Calculated properties

Ti2CuSn [P4/mmm], neutral Ti-on-Sn antisite, 32-atom cell by r2SCAN meta-GGA -> density of states within about 0.4 eV of the Fermi energy 1.019 states/eV per atom
Li2Ba2ZrS5 [C2/m], (010) surface, 4.0 Å film by r2SCAN+rVV10 -> specific surface energy 0.62 J/m²